Calculated properties

Compound  System  Functional  Remark  Greatest height of the film's O beyond its outermost cations [Å]
zero-bias MIM junction of FE Hf0.5Zr0.5O2(111) (Pca2_1) with Ru(0001) on both sides  6 cation planes thick, ordered alloy, hcp Ru strained to fit the film, abrupt single-domain model, polarization counted from cubic fluorite, with 1/2 O added and 1/2 H added for each outermost cation at its top interface, polarized away from the top interface, at the interface that the polarization points away from  r2SCAN+rVV10  not checked against measurements  2.23
w-Al0.67Sc0.33N(0001) capacitor (Al(111) electrodes, shorted, V = 0)  8 cation planes thick, ordered alloy with zigzag chains of the rarer cation, fcc Al strained to fit the film, abrupt single-domain model, with 1/3 O added for each outermost cation at its top interface, polarized away from the top interface, at the interface that the polarization points away from  r2SCAN+rVV10  not checked against measurements; an electrode reconstructed  2.84